1. CoSi$_2$ (cobalt silicide) (space group Fm$\bar{3}$m), Cr in solid solution, element-rich limits at μ$_i$ = μ$_i$(pure element) or where a vacancy formation energy reaches zero, other compounds neglected: r²SCAN (remark: this method missed its lab check; this route is in doubt) equilibrium E$_a$ for Co-vacancy-assisted diffusion from the ground-state site, Co-rich 6.54 eV, Q (V_Co mechanism, equilibrium, Si-rich, from the most stable site) 4.08 eV